Computed values

crystal, space group, system, functional, remark, result
AuAlS₂, #160, -, DFT (PBEsol), -, electron effective mass 0.14 m₀
PoSe₂, #12, -, rVV10, doubtful: the gap is so narrow that the bands may be crossed or inverted, calculated minimum direct energy gap 0.259 eV
TaGeAs, #129, -, RPA@r2SCAN, -, ΔEf -0.43 eV/atom
BeMnS2, I-42d, at 3 GPa, hybrid DFT (HSE06), -, E_onset (α = 10 μm⁻¹) 4.218 eV; reflectance at 589 nm 16.61 %; n(589 nm) 2.376; extinction coefficient k at 589 nm 0.000; n(193 nm) 2.812; extinction coefficient k at 193 nm 0.687
HfMo₂Se₈, #164, -, SCAN, -, electron effective mass 0.70 m₀
ordered GaSe₀.₅S₀.₅, #187, -, DFT-LDA, -, V/N 22.3 Å^3/atom
MgPtGa, P-62m, -, DFT (PBEsol), -, reflectance at 589 nm 75.18 %; n(589 nm) 1.878; extinction coefficient k at 589 nm 4.689; n(193 nm) 1.007; extinction coefficient k at 193 nm 1.605
Hf₄Mn, #72, "(001) biaxial strain, ε∥ = +1%, ε⊥ = 0", BEEF-vdW, -, calculated band gap Eg 0.00 eV